## diamond (carbon), substitutional nitrogen impurity (N_C), charge -1, no free-carrier scattering
HSE06 (partly with r²SCAN force constants) + T-matrix and Boltzmann transport results
remark: the same calculation in r2SCAN missed its lab check on dopants that give free carriers; from a small supercell, whose images affect the defect strongly
κph (T = 300 K, n_def = 1 × 10¹⁷ cm⁻³): 2610 W/(m·K)
κL at room temperature with 1 × 10¹⁸ defects/cm³: 2530 W/(m·K)
κL at room temperature with 1 × 10¹⁹ defects/cm³: 2030 W/(m·K)
phononic thermal conductivity at room temperature with 1 × 10²⁰ defects per cubic centimeter: 1030 W/(m·K)
lattice thermal conductivity (LTC) with 1 × 10^21 defects/cm^3 at room temperature: 397 W/(m·K)

## AlSb (aluminum antimonide), substitutional tellurium impurity at the antimony site (Te_Sb), charge +1, no free-carrier scattering, 1e20 defects/cm³
r²SCAN + T-matrix and Boltzmann transport results
remark: this method missed its lab check on dopants that give free carriers
lattice thermal conductivity κL at room temperature in the mass-only approximation for defect scattering: 62.2 W/(m·K)

## ZnInGaO4 (indium gallium zinc oxide) in R3m, No. 160, substitutional yttrium impurity at the zinc site (Y_Zn), ordered model, charge +1, no free-carrier scattering, 1e20 defects/cm³, averaged over directions
PBEsol (partly with r²SCAN force constants) + T-matrix and Boltzmann transport results
remark: the same calculation in r2SCAN missed its lab check on dopants that give free carriers; the defect's scattering is probably a little low; the real, disordered material conducts heat much less well
lattice contribution to thermal conductivity at room temperature including boundary scattering with Lb = 20 nm: 4.96 W/(m·K)
lattice contribution to thermal conductivity at room temperature including boundary scattering with Lb = 100 nm: 8.30 W/(m·K)
lattice contribution to thermal conductivity at room temperature including boundary scattering with Lb = 1000 nm: 13.6 W/(m·K)

## zinc-blende GeSi, hydrogen interstitial (H_i), ordered model, charge -1, no free-carrier scattering, 1e20 defects/cm³
PBEsol (partly with r²SCAN force constants) + T-matrix and Boltzmann transport results
remark: the same calculation in r2SCAN missed its lab check on dopants that give free carriers; from a small supercell, whose images affect the defect strongly; the real, disordered material conducts heat much less well
lattice thermal conductivity κL at room temperature with the defect modeled as a massless force-constant perturbation: 69.3 W/(m·K)

## AlAs (aluminum arsenide), substitutional iron impurity at the aluminum site (Fe_Al), charge -1, 4 unpaired electrons, no free-carrier scattering, 1e20 defects/cm³
HSE06 (partly with r²SCAN force constants) + T-matrix and Boltzmann transport results
remark: the same calculation in r2SCAN missed its lab check on dopants that give free carriers; leaves out scattering by the defect's spin or reorientation
lattice thermal conductivity κL at room temperature in the mass-only approximation for defect scattering: 76.0 W/(m·K)

## zinc-blende aluminum phosphide, substitutional chlorine impurity at the phosphorus site (Cl_P), charge +2, no free-carrier scattering, 1e20 defects/cm³
HSE06 (partly with r²SCAN force constants) + T-matrix and Boltzmann transport results
remark: the same calculation in r2SCAN missed its lab check on dopants that give free carriers
lattice thermal conductivity κL at room temperature in the mass-only approximation for defect scattering: 104 W/(m·K)

## corundum-type gallium oxide, substitutional phosphorus impurity at the oxygen site (P_O), charge -1, no free-carrier scattering, 1e20 defects/cm³, averaged over directions
HSE06 (partly with r²SCAN force constants) + T-matrix and Boltzmann transport results
remark: the same calculation in r2SCAN missed its lab check on dopants that give free carriers; the defect's scattering is probably a little low
lattice thermal conductivity at room temperature with defect scattering from force-constant changes only: 11.4 W/(m·K)

## zinc-blende silicon carbide, substitutional hydrogen impurity at the carbon site (H_C), charge +3, no free-carrier scattering, 1e20 defects/cm³
r²SCAN + T-matrix and Boltzmann transport results
remark: this method missed its lab check on dopants that give free carriers; the defect's scattering is probably a little low; rough, as an atom is too loosely held to be harmonic
lattice thermal conductivity at room temperature with defect scattering from force-constant changes only: 192 W/(m·K)

## BN (boron nitride) in F-43m, No. 216, substitutional chromium impurity at the boron site (Cr_B), charge +1, 2 unpaired electrons, no free-carrier scattering
HSE06 (partly with r²SCAN force constants) + T-matrix and Boltzmann transport results
remark: the same calculation in r2SCAN missed its lab check on dopants that give free carriers; the defect's scattering is probably a little low; leaves out scattering by the defect's spin or reorientation; from a small supercell, whose images affect the defect strongly
κph (T = 300 K, n_def = 1 × 10¹⁷ cm⁻³): 900 W/(m·K)
κL at room temperature with 1 × 10¹⁸ defects/cm³: 868 W/(m·K)
κL at room temperature with 1 × 10¹⁹ defects/cm³: 717 W/(m·K)
phononic thermal conductivity at room temperature with 1 × 10²⁰ defects per cubic centimeter: 384 W/(m·K)
lattice thermal conductivity (LTC) with 1 × 10^21 defects/cm^3 at room temperature: 125 W/(m·K)

## GaN (gallium nitride), hydrogen interstitial (H_i), charge -1, no free-carrier scattering, 1e20 defects/cm³, averaged over directions
HSE06 (partly with r²SCAN force constants) + T-matrix and Boltzmann transport results
remark: the same calculation in r2SCAN missed its lab check on dopants that give free carriers; the defect's scattering is probably a little low
lattice contribution to thermal conductivity at room temperature including boundary scattering with Lb = 20 nm: 18.1 W/(m·K)
lattice contribution to thermal conductivity at room temperature including boundary scattering with Lb = 100 nm: 43.7 W/(m·K)
lattice contribution to thermal conductivity at room temperature including boundary scattering with Lb = 1000 nm: 90.1 W/(m·K)

## GaP (gallium phosphide), substitutional copper impurity at the gallium site (Cu_Ga), charge -2, no free-carrier scattering
r²SCAN + T-matrix and Boltzmann transport results
remark: this method missed its lab check on dopants that give free carriers; the defect's scattering is probably a little low; the change in the bonds probably reaches beyond the atoms calculated
κph (T = 300 K, n_def = 1 × 10¹⁷ cm⁻³): 104 W/(m·K)
κL at room temperature with 1 × 10¹⁸ defects/cm³: 104 W/(m·K)
κL at room temperature with 1 × 10¹⁹ defects/cm³: 101 W/(m·K)
phononic thermal conductivity at room temperature with 1 × 10²⁰ defects per cubic centimeter: 84.2 W/(m·K)
lattice thermal conductivity (LTC) with 1 × 10^21 defects/cm^3 at room temperature: 43.0 W/(m·K)

## wurtzite AlN in P63mc, Ni on Al's site, neutral, 3 unpaired electrons, averaged over directions
r²SCAN + T-matrix and Boltzmann transport results
remark: this method missed its lab check; leaves out scattering by the defect's spin or reorientation
κph (T = 300 K, n_def = 1 × 10¹⁷ cm⁻³): 344 W/(m·K)
κL at room temperature with 1 × 10¹⁸ defects/cm³: 338 W/(m·K)
κL at room temperature with 1 × 10¹⁹ defects/cm³: 300 W/(m·K)
phononic thermal conductivity at room temperature with 1 × 10²⁰ defects per cubic centimeter: 185 W/(m·K)
lattice thermal conductivity (LTC) with 1 × 10^21 defects/cm^3 at room temperature: 74.8 W/(m·K)

## zinc-blende boron phosphide, substitutional yttrium impurity at the boron site (Y_B), neutral, Y relaxed off the site
r²SCAN + T-matrix and Boltzmann transport results
remark: this method missed its lab check; may not be converged in the phonon mesh; rough, as it's largely extrapolated to long waves
lattice thermal conductivity (LTC) with 1 × 10^21 defects/cm^3 at room temperature: 32.3 W/(m·K)

## MgO (magnesium oxide), substitutional silver impurity at the magnesium site (Ag_Mg), charge -1, no free-carrier scattering, 1e20 defects/cm³
HSE06 (partly with r²SCAN force constants) + T-matrix and Boltzmann transport results
remark: the same calculation in r2SCAN missed its lab check on dopants that give free carriers; the defect's scattering is probably a little low
lattice thermal conductivity at room temperature with defect scattering from force-constant changes only: 43.7 W/(m·K)

## diamond-cubic Ge in Fd-3m, interstitial H, charge +1, no free-carrier scattering, 1e20 defects/cm³
HSE06 (partly with r²SCAN force constants) + T-matrix and Boltzmann transport results
remark: the same calculation in r2SCAN missed its lab check on dopants that give free carriers; rough, as an atom is too loosely held to be harmonic
lattice thermal conductivity κL at room temperature with the defect modeled as a massless force-constant perturbation: 57.1 W/(m·K)

## Si (silicon), substitutional titanium impurity (Ti_Si), neutral
PBEsol (partly with r²SCAN force constants) + T-matrix and Boltzmann transport results
remark: the same calculation in r2SCAN missed its lab check; rough, as it's largely extrapolated to long waves; from a small supercell, whose images affect the defect strongly
lattice thermal conductivity (LTC) with 1 × 10^21 defects/cm^3 at room temperature: 20.8 W/(m·K)

## bixbyite indium oxide, substitutional strontium impurity at the indium site (Sr_In), S6-symmetric In site, charge -1, no free-carrier scattering, 1e20 defects/cm³
r²SCAN + T-matrix and Boltzmann transport results
remark: this method missed its lab check on dopants that give free carriers; the defect's scattering is probably a little low
lattice contribution to thermal conductivity at room temperature including boundary scattering with Lb = 20 nm: 3.59 W/(m·K)
lattice contribution to thermal conductivity at room temperature including boundary scattering with Lb = 100 nm: 5.80 W/(m·K)
lattice contribution to thermal conductivity at room temperature including boundary scattering with Lb = 1000 nm: 9.67 W/(m·K)

## alpha-alumina, substitutional carbon impurity at the oxygen site (C_O), charge -2, no free-carrier scattering, 1e20 defects/cm³, averaged over directions
PBEsol (partly with r²SCAN force constants) + T-matrix and Boltzmann transport results
remark: the same calculation in r2SCAN missed its lab check on dopants that give free carriers; the change in the bonds probably reaches beyond the atoms calculated
lattice thermal conductivity κL at room temperature in the mass-only approximation for defect scattering: 36.3 W/(m·K)

## GaAs (gallium arsenide), oxygen interstitial (O_i), neutral, 1e20 defects/cm³
r²SCAN + T-matrix and Boltzmann transport results
remark: this method missed its lab check; rough, as an atom is too loosely held to be harmonic; its structure depends on the supercell's size
lattice thermal conductivity κL at room temperature with the defect modeled as a massless force-constant perturbation: 27.9 W/(m·K)

## alpha-beryllium oxide, substitutional carbon impurity at the beryllium site (C_Be), charge +2, no free-carrier scattering, 1e20 defects/cm³, averaged over directions
PBEsol (partly with r²SCAN force constants) + T-matrix and Boltzmann transport results
remark: the same calculation in r2SCAN missed its lab check on dopants that give free carriers; the defect's scattering is probably a little low
lattice contribution to thermal conductivity at room temperature including boundary scattering with Lb = 20 nm: 40.6 W/(m·K)
lattice contribution to thermal conductivity at room temperature including boundary scattering with Lb = 100 nm: 85.3 W/(m·K)
lattice contribution to thermal conductivity at room temperature including boundary scattering with Lb = 1000 nm: 145 W/(m·K)

## GaSb (gallium antimonide), substitutional boron impurity at the gallium site (B_Ga), neutral
HSE06 (partly with r²SCAN force constants) + T-matrix and Boltzmann transport results
remark: the same calculation in r2SCAN missed its lab check
κph (T = 300 K, n_def = 1 × 10¹⁷ cm⁻³): 40.8 W/(m·K)
κL at room temperature with 1 × 10¹⁸ defects/cm³: 40.6 W/(m·K)
κL at room temperature with 1 × 10¹⁹ defects/cm³: 38.7 W/(m·K)
phononic thermal conductivity at room temperature with 1 × 10²⁰ defects per cubic centimeter: 28.8 W/(m·K)
lattice thermal conductivity (LTC) with 1 × 10^21 defects/cm^3 at room temperature: 12.9 W/(m·K)

## m-zirconia, substitutional tin impurity at the zirconium site (Sn_Zr), neutral, 1e20 defects/cm³, averaged over directions
r²SCAN + T-matrix and Boltzmann transport results
remark: this method missed its lab check; the host's anharmonic force constants fit less well than usual
lattice thermal conductivity κL at room temperature in the mass-only approximation for defect scattering: 10.7 W/(m·K)
lattice thermal conductivity at room temperature with defect scattering from force-constant changes only: 10.0 W/(m·K)

## rutile germanium dioxide, substitutional yttrium impurity at the germanium site (Y_Ge), charge -1, no free-carrier scattering, averaged over directions
HSE06 (partly with r²SCAN force constants) + T-matrix and Boltzmann transport results
remark: the same calculation in r2SCAN missed its lab check on dopants that give free carriers; the defect's scattering is probably a little low
κph (T = 300 K, n_def = 1 × 10¹⁷ cm⁻³): 52.4 W/(m·K)
κL at room temperature with 1 × 10¹⁸ defects/cm³: 52.1 W/(m·K)
κL at room temperature with 1 × 10¹⁹ defects/cm³: 49.9 W/(m·K)
phononic thermal conductivity at room temperature with 1 × 10²⁰ defects per cubic centimeter: 39.2 W/(m·K)
lattice thermal conductivity (LTC) with 1 × 10^21 defects/cm^3 at room temperature: 18.9 W/(m·K)

## rutile tin dioxide in P42/mnm, No. 136, substitutional molybdenum impurity at the tin site (Mo_Sn), charge +2, no free-carrier scattering, 1e20 defects/cm³, averaged over directions
HSE06 (partly with r²SCAN force constants) + T-matrix and Boltzmann transport results
remark: the same calculation in r2SCAN missed its lab check on dopants that give free carriers; the defect's scattering is probably a little low; the change in the bonds probably reaches beyond the atoms calculated
lattice contribution to thermal conductivity at room temperature including boundary scattering with Lb = 20 nm: 10.0 W/(m·K)
lattice contribution to thermal conductivity at room temperature including boundary scattering with Lb = 100 nm: 17.1 W/(m·K)
lattice contribution to thermal conductivity at room temperature including boundary scattering with Lb = 1000 nm: 25.6 W/(m·K)